Computed values

ZrO₂ (100) [P4₂/nmc], 10.8 Å thick film by DFT (PBEsol) => conduction band minimum below the vacuum level 2.35 eV [lab value: ZrO2 (phase not stated): electron affinity 2.5 eV]